DFT results

When a (110) film of TaPt₅ (film thickness ~14 Å, {311}-oriented with respect to the parent cubic axes, Rh in place of the outermost Pt) is calculated with hybrid DFT (HSE06), the density of states within about 0.2 eV of the Fermi level is 0.535 states/eV per atom.